Simulation summary

DFT-PBEsol run on Mo (space group #229), randomly placed S atoms on Mo sites, 12.0 per 100 lattice sites finished: typical distance from S to the nearest S = 3.13 Å, typical distance from S to the nearest Mo = 2.41 Å, typical distance from Mo to the nearest Mo = 2.64 Å